First-principles data

At the r2SCAN meta-GGA level, ZrN (space group P6₃/mmc, #194) shows a ⟨V_Bader⟩(Zr) of 12.1 Å3 and a ⟨V_Bader⟩(N) of 12.1 Å3.
At the r²SCAN+U level, CuRuTaO₆ (space group Pc, #7) shows a ⟨V_Bader⟩(Cu) of 8.8 Å3, a ⟨V_Bader⟩(Ru) of 9.8 Å3, a ⟨V_Bader⟩(Ta) of 9.1 Å3 and a ⟨V_Bader⟩(O) of 11.9 Å3.
At the r2SCAN meta-GGA level, Ag₃Au₃Al₂ (space group P-62m, #189) shows a ⟨V_Bader⟩(Ag) of 17.4 Å3, a ⟨V_Bader⟩(Au) of 22.9 Å3 and a ⟨V_Bader⟩(Al) of 7.2 Å3.
At the r2SCAN meta-GGA level, Sr3PdP4 (space group Immm) shows a ⟨V_Bader⟩(Sr) of 19.8 Å3, a ⟨V_Bader⟩(Pd) of 23.4 Å3 and a ⟨V_Bader⟩(P) of 28.5 Å3.
At the r²SCAN+rVV10 level, Cs2Sn3Br8 (space group C2/m) shows a ⟨V_Bader⟩(Cs) of 40.2 Å3, a ⟨V_Bader⟩(Sn) of 23.9 Å3 and a ⟨V_Bader⟩(Br) of 41.2 Å3.
According to r2SCAN meta-GGA, Sr₂MgN₂ (space group Ibam, #72) has a ⟨V_Bader⟩(Sr) of 18.3 Å3, a ⟨V_Bader⟩(Mg) of 5.3 Å3 and a ⟨V_Bader⟩(N) of 21.7 Å3.
At the r2SCAN meta-GGA level, CrMnPt2 (space group Pmmm) shows a ⟨V_Bader⟩(Cr) of 10.2 Å3, a ⟨V_Bader⟩(Mn) of 10.3 Å3 and a ⟨V_Bader⟩(Pt) of 18.8 Å3.
At the r2SCAN meta-GGA level, YAgAu₂Zn₂ (space group P-3m1, #164) shows a ⟨V_Bader⟩(Y) of 15.2 Å3, a ⟨V_Bader⟩(Ag) of 17.7 Å3, a ⟨V_Bader⟩(Au) of 25.2 Å3 and a ⟨V_Bader⟩(Zn) of 14.0 Å3.
At the r²SCAN+rVV10 level, C₁₂H₈N₄NiO₂ (space group P2₁/c, #14) shows a ⟨V_Bader⟩(Ni) of 9.3 Å3, a ⟨V_Bader⟩(C) of 9.8 Å3, a ⟨V_Bader⟩(O) of 14.5 Å3, a ⟨V_Bader⟩(N) of 12.6 Å3 and a ⟨V_Bader⟩(H) of 6.5 Å3.
At the r2SCAN meta-GGA level, CaFe6Ge6 (space group Immm) shows a ⟨V_Bader⟩(Ca) of 11.7 Å3, a ⟨V_Bader⟩(Fe) of 11.9 Å3 and a ⟨V_Bader⟩(Ge) of 17.0 Å3.
At the r2SCAN meta-GGA level, BaLaRuIn2 (space group P4/mmm) shows a ⟨V_Bader⟩(Ba) of 32.0 Å3, a ⟨V_Bader⟩(La) of 26.1 Å3, a ⟨V_Bader⟩(Ru) of 23.9 Å3 and a ⟨V_Bader⟩(In) of 34.6 Å3.
According to r2SCAN meta-GGA, MoCr₃Rh₄ (space group I4/mmm, #139) has a ⟨V_Bader⟩(Mo) of 13.5 Å3, a ⟨V_Bader⟩(Cr) of 10.5 Å3 and a ⟨V_Bader⟩(Rh) of 16.4 Å3.
According to r2SCAN meta-GGA, CaLaRh₅As₂ (space group P4/mmm, #123) has a ⟨V_Bader⟩(Ca) of 13.2 Å3, a ⟨V_Bader⟩(La) of 18.0 Å3, a ⟨V_Bader⟩(Rh) of 18.8 Å3 and a ⟨V_Bader⟩(As) of 17.7 Å3.
According to r²SCAN+rVV10, C₁₂H₁₇ClFNO (space group P2₁, #4) has a ⟨V_Bader⟩(C) of 9.0 Å3, a ⟨V_Bader⟩(H) of 5.8 Å3, a ⟨V_Bader⟩(O) of 16.6 Å3, a ⟨V_Bader⟩(N) of 10.1 Å3, a ⟨V_Bader⟩(Cl) of 34.3 Å3 and a ⟨V_Bader⟩(F) of 15.6 Å3.
At the r2SCAN meta-GGA level, Sc3NSe (space group Cmcm) shows a ⟨V_Bader⟩(Sc) of 12.1 Å3, a ⟨V_Bader⟩(N) of 15.2 Å3 and a ⟨V_Bader⟩(Se) of 28.2 Å3.
According to r2SCAN meta-GGA, HoCd₃ (space group Cmcm, #63) has a ⟨V_Bader⟩(Ho) of 18.4 Å3 and a ⟨V_Bader⟩(Cd) of 24.4 Å3.